Formula & Symmetry & Theory & V/N [Å³/atom] \\
\hline
Ca1 S3 Sn1 & #63 & r²SCAN & 21.7 \\
F1 K3 S1 & #221 & WC & 24.9 \\